DFT results

According to PBEsol, a thin (110)-oriented layer of KHg<sub>2</sub> (about 11 Å thick, with Cd for the outermost Hg) (remark: doubtful) has a DOS near E<sub>F</sub> (about ±0.2 eV) of 0.464 states/eV per atom.

At the PET-OMat-S (machine-learned potential) level, Sn<sub>3</sub>GeSi<sub>4</sub>C<sub>8</sub> in R3m, No. 160 shows a mean atomic volume of 13 Å³/atom.

At the PBEsol level, a neutral Ti monovacancy (VTi) in Hf<sub>2</sub>TiCN<sub>2</sub> in P-3m1, No. 164 (24-atom cell) shows an avg. 1NN radial relaxation around the defect (+ outward, − inward) of 0.099 Å and a largest displacement magnitude among host-lattice atoms of 0.100 Å.

At the PBE level, the (010) face of Li<sub>2</sub>VO<sub>3</sub> in Cc, No. 9 (12.7 Å film) shows a mean nearest-neighbour distance of 1.865 Å, a z<sub>max</sub> − z<sub>min</sub> of the slab's atomic positions of 13.55 Å and a smallest interatomic separation of 1.629 Å.

According to PBE, the (11-20) face of YAlN<sub>2</sub> in R3m, No. 160 (3.4 Å film) has an E<sub>surf</sub> of 0.8 J/m2.

At the r2SCAN level, the (11-20) face of CaCd<sub>2</sub>P<sub>2</sub> in P-3m1, No. 164 (4.3 Å film) shows an ionization energy of 4.8 eV.

At the SevenNet-l3i5 (machine-learned potential) level, Y<sub>3</sub>TiO<sub>6</sub> in R3, No. 146 shows a mean atomic volume of 14 Å³/atom.

At the MACE-MPA-0 (machine-learned potential) level, Sr<sub>3</sub>ZrSn<sub>2</sub>O<sub>9</sub> in Cmmm, No. 65 shows a formation energy from the elements of -2.7 eV/atom.